DFT results

Q: What does r2SCAN meta-GGA give for ErSi (Cmcm)?
A: The shear modulus is 72 GPa and the Young modulus is 175 GPa.

Task: estimate the r²SCAN+rVV10 result for P6/mmm ThIr5(0001) on R-3 MgPSe3(0001).
Answer: minimum interfacial distance 2.19 Å and interfacial dipole energy -0.696 eV

Task: estimate the r²SCAN+rVV10 result for TiO2(110) (P4_2/mnm)/4H SiC(10-10).
Answer: separation work 1.86 J/m^2, minimum interfacial distance 1.48 Å and interfacial dipole energy 0.288 eV

Task: estimate the r²SCAN+rVV10 with HSE06 band edges result for Rh(001) on Ga2O3(010) (β-gallia structure).
Answer: electron Schottky barrier 1.25 eV

Task: estimate the r²SCAN+rVV10 result for bilayer HfTe2.
Answer: interlayer normal stiffness 52.5 GPa/nm, interlayer sliding stiffness 19.5 GPa/nm and vdW gap between facing atomic planes 3.29 Å

Task: estimate the r²SCAN+rVV10 with HSE06 band edges result for the tetragonal ZrO2(001)/CdCN2(01-12) heterojunction, coincidence cell 2.
Answer: valence-band edge of ZrO2 above that of CdCN2 -2.12 eV and conduction-band edge of ZrO2 above that of CdCN2 -0.0286 eV

Q: What does r²SCAN+rVV10 give for SrTiO3(100)/FeP2(101)?
A: The separation work is 1.84 J/m^2, the minimum interfacial distance is 1.68 Å and the interfacial dipole energy is -0.656 eV.

Q: What does r²SCAN+rVV10 with HSE06 band edges give for P63/mmc Nb2GaC(0001) on Fm-3m GeTe(111) (remark: this method failed a lab check: a barrier's change between two metals on one substrate)?
A: The electron Schottky barrier is -0.0186 eV and the hole Schottky barrier is 0.300 eV.

Q: What does r²SCAN+rVV10 with HSE06 band edges give for a film of Ti(0001) on Rb2O(111) (remark: this method failed a lab check: a barrier's change between two metals on one substrate)?
A: The electron Schottky barrier is 2.01 eV and the hole Schottky barrier is 0.741 eV.

Task: estimate the r²SCAN+rVV10 result for SnO2(101)/La4Ti3O12(0001).
Answer: separation work 1.37 J/m^2, minimum interfacial distance 2.14 Å and interfacial dipole energy 2.40 eV

Task: estimate the r²SCAN+rVV10 with HSE06 band edges result for I4/mcm Zr2Si(001) on Fm-3m KBr(100) (remark: this method failed a lab check: a barrier's change between two metals on one substrate).
Answer: electron Schottky barrier 0.242 eV and hole Schottky barrier 5.27 eV

Task: estimate the r2SCAN meta-GGA result for Ta8CoSi3 (No. 126).
Answer: formation enthalpy -0.56 eV atom⁻¹

Task: estimate the r2SCAN meta-GGA result for LuB3 (No. 55).
Answer: bulk modulus B0 158 GPa

Task: estimate the r²SCAN+rVV10 result for TiAl3(001)/BaSnO3(100).
Answer: minimum interfacial distance 1.77 Å and interfacial dipole energy 0.676 eV

Q: What does r²SCAN+rVV10 give for tetragonal MoO2(100)/AlPO4(10-10) (remark: this method failed a lab check: work of separation)?
A: The separation work is 0.974 J/m^2.

Q: What does r2SCAN meta-GGA give for Cu alloyed with Ag (T = 550 K)?
A: The ΔG_seg (bulk → GB) is -0.374 eV, the grain boundary segregation energy for the lowest-energy site is -0.613 eV and the solute misfit volume is 6.21 Å3.